{"formula": "Nb2Ru3Si2", "sg": "R3m", "xc": "r²SCAN", "net spin moment [μB per atom]": 0.00}
{"formula": "Zr5Ti4Be12Te3", "sg": "P-62m", "xc": "r²SCAN", "net spin moment [μB per atom]": 0.00}
{"formula": "HoGaO3", "sg": "Cmcm", "xc": "r²SCAN", "remark": "4f moments left out", "net spin moment [μB per atom]": 0.00}
{"formula": "Rb2Ag2SnSe4", "sg": "Ibam", "xc": "r2SCAN+rVV10", "net spin moment [μB per atom]": 0.00}
{"formula": "Ag(IO3)2", "sg": "P21/c", "xc": "r2SCAN+rVV10", "net spin moment [μB per atom]": 0.00}
{"formula": "AlSb", "sg": "I-43d", "xc": "r2SCAN+rVV10", "net spin moment [μB per atom]": 0.00}
{"formula": "HBO2", "sg": "P21", "xc": "r2SCAN+rVV10", "net spin moment [μB per atom]": 0.00}
{"formula": "Rb2PaF6", "sg": "P-31m", "xc": "r²SCAN", "remark": "the magnetic order is undecided", "net spin moment [μB per atom]": 0.11}
{"formula": "Cr2Se2Br", "sg": "Pnma", "xc": "r²SCAN", "net spin moment [μB per atom]": 1.40}
{"formula": "BiCdWO4(AsO4)", "sg": "I-4", "xc": "HSE06", "net spin moment [μB per atom]": 0.00}
{"formula": "Au2P3", "sg": "C2/m", "xc": "r²SCAN", "net spin moment [μB per atom]": 0.00}
{"formula": "BaRh2PbBi", "sg": "I4mm", "xc": "r²SCAN", "net spin moment [μB per atom]": 0.13}